Simulation summary

At the DFT (LDA) level, Rh substituting for Cu in SrCu2O2 (I41/amd) (1 in 12) (remark: doubtful: the moment doesn't fit the electron count, so bands are partly filled on this k-mesh) shows a net spin magnetic moment per cell of 1.324 μB and a largest local magnetic moment (spin contribution) of 0.734 μB.
According to LAK, the point defect V$_\text{Al}^{0}$ in orthorhombic Al$_{2}$Fe (Fddd, No. 70) (calculated in a cell of 48 atoms) (remark: doubtful: the moment doesn't fit the electron count, so bands are partly filled on this k-mesh) has a net spin magnetic moment per cell of 21.59 μB and a largest local magnetic moment (spin contribution) of 2.111 μB.
According to BEEF-vdW, the point defect H$_\text{i}^{0}$ in cubic Cl$_{3}$CsMn (Pm-3m, No. 221) (calculated in a cell of 30 atoms) has a net spin magnetic moment per cell of 1 μB and a largest local magnetic moment (spin contribution) of 4.421 μB.
At the DFT-PBEsol level, the point defect Te$_\text{In}$ in roquesite (CuInS$_{2}$) (on 1 of 8 sublattice sites) (remark: doubtful) shows a net spin magnetic moment per cell of 0.243 μB and a largest local magnetic moment (spin contribution) of 0.051 μB.